{"compound": "In₁₅PbO₂₄", "space_group": "#2", "method": "DFT-HSE06", "total magnetic moment per atom [μB/atom]": 0.00}
{"compound": "MgCa₄S₅", "space_group": "#166", "method": "DFT-HSE06", "cell volume per atom [Å³ per atom]": 21.9}
{"compound": "scheelite-type WPbO₄(001) slab", "method": "DFT-r2SCAN", "E_surf [J m-2]": 0.35}
{"compound": "ScTiP2", "space_group": "R-3m", "method": "r2SCAN+rVV10", "shear modulus G [GPa]": 80, "Young's modulus E [GPa]": 197}
{"compound": "Sr₃B₂O₆", "space_group": "#167", "method": "r2SCAN+U, at the excited state's structure", "depth of the Ce³⁺ 5d level below the conduction band minimum [eV]": 1.17}
{"compound": "Zn4InAsSe4", "space_group": "P1", "system": "(013) surface", "method": "r2SCAN+rVV10", "E_surf [J m-2]": 0.58}
{"compound": "Re₄VB₃(001) slab", "space_group": "#140", "method": "DFT-PBEsol", "E_surf [J m-2]": 3.45}
{"compound": "Y₅SiSe₄", "space_group": "#87", "method": "DFT-r2SCAN", "ΔE_f [eV per atom]": -1.88}
{"compound": "Mg3B14C6N8", "space_group": "P-3", "method": "r2SCANh", "total magnetic moment per atom [μB/atom]": 0.00}
{"compound": "cubic CsNO₃", "method": "DFT-PBEsol", "shear modulus G [GPa]": 5, "Young's modulus E [GPa]": 14}
{"compound": "Al₁₆Zn₈Li₁₆Se₃₇S₂", "space_group": "#1", "method": "r2SCAN+rVV10", "cell volume per atom [Å³ per atom]": 22.7}
{"compound": "W₅RuN₆", "space_group": "#139", "method": "DFT-r2SCAN", "cell volume per atom [Å³ per atom]": 11.3}
{"compound": "orthorhombic NiGe", "system": "Hᵢ center", "method": "DFT-r2SCAN", "H binding energy (one added atom) [eV]": -0.96, "ΔV on adding one H atom [Å^3]": 3.3, "M_tot(host cell + one H atom) − M_tot(host cell) [μB]": 0.00}
{"compound": "InGaS2", "space_group": "R3m", "method": "r2SCAN+rVV10", "density [g cm⁻³]": 4.33, "energy relative to competing phases [meV atom⁻¹]": 44, "atomization energy per atom [eV per atom]": 3.65}
{"compound": "spinel CdIn2Se4", "space_group": "Fd-3m", "method": "r2SCAN+rVV10", "cell volume per atom [Å³ per atom]": 26.4}
{"compound": "BiSn₃Sc₂(118) slab", "space_group": "#141", "method": "DFT-r2SCAN", "E_surf [J m-2]": 0.68}